Calculated properties

TiSi2 in Fddd, No. 70, Zn impurity, rich limits from the elemental reference phases or the onset of spontaneous vacancy formation, neglecting secondary compound phases | DFT (r2SCAN) (remark: not checked against measurements) | activation energy for interstitial diffusion at equilibrium under Ti-rich conditions, referenced to the most stable site 2.97 eV | activation energy for interstitial diffusion at equilibrium under Si-rich conditions, referenced to the most stable site 2.17 eV
H-terminated Si(001)-(2×1) except at the reaction site, reaction CH3* + H* → CH4(g) (recombinative desorption) at the two atoms of one dimer (Si-CH3 and Ge-H), 2.36 nm² simulation cell | HSE06-D3(BJ)//r2SCAN+rVV10 (remark: not checked against measurements; other bonds change too; the surface rearranged as it relaxed) | net reaction energy to the desorbed, separated products 1.61 eV | reaction energy ΔE before by-product desorption, products adsorbed 1.40 eV | desorption energy of the gaseous product 0.21 eV
β-Si3N4(0001) with 6.0 OH/nm² and 6.0 NH/nm², reaction O-[C4H12NSi]* + Hf(NMe2)4 → O-Hf(NMe2)3* + [C4H12NSi]NMe2 (Hf(NMe2)4 = tetrakis(dimethylamido)hafnium) at a full inhibitor layer of bis(dimethylamino)dimethylsilane (bound by SiMe2(NMe2)2 + H* → SiC4H12N* + C2H7N; 2.0 per nm²), 10 Pa gas pressure, 1.50 nm² cell | transition-state theory on optB88-vdW//r2SCAN+rVV10 (remark: not checked against measurements; from a constrained structure, not a true saddle; the slab has a lower form; with estimated vibrations) | log10 of the forward rate constant from the adsorbed state (s⁻¹) at 250 °C -23.1
H-passivated Ge(100)-2×1 surface made up of H–Ge–Ge–H dimers, band of the N-C stretch of CH2 bonded to C and N (mixed with the N-C stretch of CH3 bonded to N; skeletal bend at Hf bonded to Ge and three N; one mode per cell) at the reacting site after the step Ge-H* + Hf(NEtMe)4 → Ge-Hf(NEtMe)3* + HNEtMe, slab model with a cell area of 1.3 nm² | r2SCAN+rVV10 (remark: the product may have lower forms) | ω_harm 1176 cm-1
a-SiO2 with a surface OH coverage of 4.1 per nm², reaction O-[C4H12NSi]* + Ru(acac)3 → O-Ru(acac)2* + [C4H12NSi]acac (Ru(acac)3 = tris(acetylacetonato)ruthenium) at a full inhibitor layer of bis(dimethylamino)dimethylsilane (bound by SiMe2(NMe2)2 + H* → SiC4H12N* + C2H7N; 2.1 per nm²), 1.45 nm² periodic slab model | optB88-vdW//r2SCAN+rVV10 (remark: not checked against measurements; a higher saddle may lie on the way; one patch of a glass that a learned potential made; the slab has a lower form) | apparent barrier (transition state vs. separated reactants) 2.48 eV
the gas-phase dissociative electron attachment e⁻ + Ir(SiH3)(CO)3 → Ir(CO)3 + SiH3⁻ | B2GP-PLYP-D3(BJ)//ωB97X-D3(BJ) (remark: not checked against measurements) | thermodynamic threshold energy at 0 K 2.00 eV
W, point defect He_i, in the lowest-energy configuration along its migration path | RPBE (remark: the same calculation in PBEsol missed its lab check) | lowest principal elastic dipole moment (positive sign: defect expands the lattice) 10.7 eV | second-largest principal component of the elastic dipole tensor (positive if the defect expands the lattice) 11.0 eV | maximum eigenvalue of the elastic dipole tensor P_ij (positive = expansive) 11.0 eV
amorphous In2O3, In atom (neighbours O at 2.09, 2.14, 2.15 and 2.23 Å; nearest metal In at 3.17 Å; 1.87 Å from the defect) with the most spin in its sphere at an O vacancy (charge +1; the missing O was bonded to 3 In; nearest metals In at 1.9 Å, In at 2.0 Å, In at 2.9 Å, In at 3.6 Å and In at 3.7 Å) | HSE06 on r2SCAN geometries (remark: not checked against measurements; a learned potential made the glass; it may ionize in a larger cell; this method's Ga and In couplings were 30 to 70% too small in two measured radicals; the isotropic part lacks core polarization; this form is never the stable one in HSE06) | isotropic part of the ¹¹⁵In hyperfine tensor 2439 MHz | ¹¹⁵In hyperfine coupling tensor principal component (smallest in magnitude) 2382 MHz | ¹¹⁵In hyperfine coupling tensor principal component (intermediate in magnitude) 2385 MHz | largest-magnitude principal value of the ¹¹⁵In hyperfine tensor 2550 MHz
slab model of the tetragonal HfO2 (100) surface (P42/nmc, free-standing, 3 cation layers), orientation given in the axes of a 3.6 × 3.6 × 5.2 Å cell, both faces clean | r2SCAN on r2SCAN+rVV10 geometries (remark: not checked against measurements) | E(parent bulk) − E(monoclinic P21/c bulk) 147.5 meV per cation
*AlH3Cl + *Rh(CO)2 → *RhH(CO)2 + *AlH2Cl on the mixed Al/Rh-terminated RhAl(110) surface | harmonic transition-state theory on optB88-vdW//rev-vdW-DF2 (remark: the same calculation in rev-vdW-DF2 missed its lab check on barriers; the saddle has no imaginary mode on a rigid slab) | 200 °C forward rate constant per site at unit coverages, log10(k/s⁻¹) 2.0 | 300 °C forward rate constant per site at unit coverages, log10(k/s⁻¹) 4.0 | 400 °C forward rate constant per site at unit coverages, log10(k/s⁻¹) 5.3 | log10 of the reverse reaction rate per site in s⁻¹ at unit coverages and 300 °C 2.9
a-C:H with 36 at.% H (modeled as C96H54), one CH4 molecule, most stable site in a single supercell, center 2.63 Å from the nearest unperturbed host atom, shortest guest–host distance d(H–H) = 2.10 Å | PBE0-D3(BJ) on r2SCAN+rVV10 geometries (remark: not checked against measurements; the glass is a bond-switching model) | E_sol (vs. free gas, < 0 if bound) -0.29 eV
a-InGaZnO4 at a low density of 5.24 g/cm³, O atom (bonded to 1 In, 1 Ga and 1 Zn; 3.68 Å from the defect) at an O vacancy holding two H (charge +2; as one H on metal and a hydroxyl; the missing O was bonded to 2 Ga and 1 Zn; nearest metals Ga at 1.9 Å, Ga at 1.9 Å, Zn at 2.6 Å, In at 3.6 Å and Ga at 3.8 Å) | DFT (r2SCAN) (remark: such values missed their lab check; a learned potential made the glass) | electric quadrupole coupling constant C_Q of the O-17 nucleus 6.49 MHz | asymmetry parameter of the nuclear quadrupole interaction 0.72
α-In2Se3 homobilayer in the AbBcA BaCcB configuration with both tetrahedrally coordinated sides at the outer surfaces, vertical pressure P_z = 2 GPa, site labels in bottom-up order, uppercase anions | HSE06 on r2SCAN+rVV10 geometries (remark: not checked against measurements; a layer's own planes slip at some shifts, so it may keep its form only by symmetry) | mean on-site electrostatic potential of the top layer with respect to that of the bottom layer 26.3 mV
CO overlayer on Mo(110), periodic surface cell of 1.12 square nanometres | rev-vdW-DF2 | work function of the adsorbate-covered surface at 12.5 per nm² 6.69 eV | average Bader charge per adsorbate at a coverage of 12.5 nm⁻² -0.38 e | work function of the adsorbate-covered surface at 14.3 per nm² 7.20 eV | average Bader charge per adsorbate at a coverage of 14.3 nm⁻² -0.40 e
Pt(001)/P4mm-BaTiO3(001)/Pt(001) junction in short circuit, 16 cation planes thick, ending in TiO2 below and BaO above, fcc Pt strained to fit the film, abrupt single-domain model, polarized toward the top interface | TASK on r2SCAN+rVV10 geometries (remark: the same calculation in HSE06 missed its lab check) | electron Schottky barrier height with polarization pointing away from the interface 0.63 eV | electron SBH at the interface on the head side of the polarization vector 1.28 eV | hole injection barrier at the electrode from which the polarization points away 2.01 eV | Φ_p (P pointing toward the interface) 1.35 eV
boundary in a bicrystal of MnP-type NiSi twinned on (311) | DFT (r2SCAN) | minimum Ni-Ni distance 2.40 Å | shortest nickel-silicon distance 2.17 Å | minimum Si-Si distance 2.42 Å